Calculated properties

Task: estimate the r²SCAN result for MgZn4S5 [P3m1, No. 156].
Answer: frequency of the strongest IR mode 267 cm⁻¹, IIR of the strongest band 889 km/mol, ΣI_IR 2950 km/mol and maximum polar-mode LO frequency ωLO 421 cm⁻¹

Q: What does r2SCAN+U and HSE06 give for Sr3Fe2WO9 [C2/m, No. 12]?
A: The ion-clamped dielectric constant is 4.83, the ionic permittivity is 33.1, the index of refraction is 2.20, the birefringence δ is 0.020, the sub-bandgap reflectance is 0.140 and the clamped-ion polarisability is 24.7 Å³ per formula unit.

Q: What does r²SCAN give for Hf [P63/mmc, No. 194]?
A: The average on-site force constant of Hf is 104 N/m.

Task: estimate the r²SCAN result for SrO2 [C2/c, No. 15].
Answer: theoretical smallest direct gap 3.77 eV

Q: What does r2SCAN+SOC give for electrons in MgZnSeS [R3m, No. 160]?
A: The Seebeck coefficient S at T = 300 K and doping concentration 1e+18 cm⁻³ is -277 uV/K, the Seebeck coefficient S at T = 300 K and doping concentration 1e+19 cm⁻³ is -109 uV/K and the Seebeck coefficient S at T = 300 K and doping concentration 1e+20 cm⁻³ is -28 uV/K.

Q: What does r²SCAN give for La6MnSn2S14 [P3, No. 143]?
A: The energy above hull (E_hull) is 0.0 meV atom⁻¹, the atomization energy per atom is 5.14 eV/atom, the crystal density is 4.65 g/cm³ and the heat of formation with spin-orbit effects included is -1.890 eV/atom.

Task: estimate the r2SCAN+rVV10 result for PdO2 [P63mc, No. 186] (at 600 K).
Answer: median MFP of heat-carrying phonons 93 nm, median velocity of the phonons responsible for heat conduction 4.5 km/s and median lifetime of heat-carrying phonons 14 ps

Q: What does r²SCAN give for DyPtBi [F-43m]?
A: The pressure coefficient of the highest-frequency mode is 2.7 cm-1/GPa, the Grüneisen parameter γi of the highest-wavenumber mode is 2.00, the lowest mode Grüneisen constant from 50 cm-1 upwards is 2.0 and the volumetric elastic modulus is 99 GPa.